Crystal  System  Method  Remark  on-site magnetic moment of Li in the 0 charge state, integrated over the PAW sphere [μ_B]
wurtzite GaN  Li_Ga center  r²SCAN  the spin is unsure; this charge state isn't settled  0.03